DFT results

Calculations on monoclinic Cs2CeAc2S6 (space group C2/m, no. 12) with r2SCAN+rVV10 shifted to the HSE06 gap yield a refractive index at long wavelengths of 2.08, an electronic permittivity of 4.33, a refractive index at 589 nm of 2.22, a birefringence at long wavelengths of 0.149, a birefringence at 589 nm of 0.220 and an onset of direct absorption at 1 per μm of 2.70 eV.
Calculations on bertrandite (Be4Si2O7(OH)2) with r2SCAN shifted to the HSE06 gap yield a refractive index at long wavelengths of 1.58, an electronic permittivity of 2.48, a refractive index at 589 nm of 1.58, a birefringence at long wavelengths of 0.023, a birefringence at 589 nm of 0.024 and a Abbe number of 95. Experiment gives it a refractive index of 1.602 (bertrandite, at 589 nm) and a size of the birefringence of 0.027 (bertrandite, single crystal).
Calculations on CrCmO3 (space group Pnma) with r2SCAN+U shifted to the HSE06 gap yield a refractive index at long wavelengths of 2.22, an electronic permittivity of 4.94, a refractive index at 589 nm of 2.27, a birefringence at long wavelengths of 0.020, a birefringence at 589 nm of 0.022 and a Abbe number of 33.
Calculations on monoclinic K2AgFeCl6 (space group P21/c, no. 14) with r2SCAN+U+rVV10 shifted to the HSE06 gap yield a refractive index at long wavelengths of 2.00, an electronic permittivity of 4.02, a refractive index at 589 nm of 2.28, a birefringence at long wavelengths of 0.038, a birefringence at 589 nm of 0.057 and an onset of direct absorption at 1 per μm of 2.45 eV.
With r2SCAN shifted to the HSE06 gap, we obtain for trigonal ErTmO2S (space group P3m1, no. 156) a refractive index at long wavelengths of 2.15, an electronic permittivity of 4.63, a refractive index at 589 nm of 2.21, a birefringence at long wavelengths of 0.001, a birefringence at 589 nm of 0.000 and a Abbe number of 31.
With r2SCAN shifted to the HSE06 gap, we obtain for triclinic Bi4Ru6O19 (space group P1, no. 1) a refractive index at long wavelengths of 4.02, an electronic permittivity of 16.2, a refractive index at 589 nm of 2.68, a birefringence at long wavelengths of 0.330, a birefringence at 589 nm of 0.194 and an onset of direct absorption at 1 per μm of 0.92 eV.
Calculations on monoclinic AuPS2 (space group Pm, no. 6) with r2SCAN+rVV10 shifted to the HSE06 gap yield a refractive index at long wavelengths of 2.70, an electronic permittivity of 7.31, a refractive index at 589 nm of 2.89, a birefringence at long wavelengths of 0.135, a birefringence at 589 nm of 0.092 and an onset of direct absorption at 1 per μm of 1.79 eV.
With r2SCAN shifted to the HSE06 gap, we obtain for RbC2AsO6 (space group C2/c) a refractive index at long wavelengths of 1.61, an electronic permittivity of 2.61, a refractive index at 589 nm of 1.63, a birefringence at long wavelengths of 0.187, a birefringence at 589 nm of 0.201 and a Abbe number of 45.
Calculations on monoclinic CaLa2FeO6 (space group C2/m, no. 12) with r2SCAN+U shifted to the HSE06 gap yield a refractive index at long wavelengths of 2.21, an electronic permittivity of 4.89, a refractive index at 589 nm of 2.34, a birefringence at long wavelengths of 0.246, a birefringence at 589 nm of 0.339 and an onset of direct absorption at 1 per μm of 2.42 eV.
With r2SCAN+rVV10 shifted to the HSE06 gap, we obtain for NH4La(C2O4)2 (space group P21/c) a refractive index at long wavelengths of 1.67, an electronic permittivity of 2.80, a refractive index at 589 nm of 1.70, a birefringence at long wavelengths of 0.183, a birefringence at 589 nm of 0.196 and a Abbe number of 47.
Calculations on monoclinic NaTlTiO3 (space group C2/c, no. 15) with r2SCAN shifted to the HSE06 gap yield a refractive index at long wavelengths of 2.16, an electronic permittivity of 4.68, a refractive index at 589 nm of 2.25, a birefringence at long wavelengths of 0.099, a birefringence at 589 nm of 0.111 and a Abbe number of 19.
Calculations on ZnFeSi2O6 (space group C2/c) with r2SCAN+U shifted to the HSE06 gap yield a refractive index at long wavelengths of 1.72, an electronic permittivity of 2.97, a refractive index at 589 nm of 1.74, a birefringence at long wavelengths of 0.048, a birefringence at 589 nm of 0.051 and a Abbe number of 53.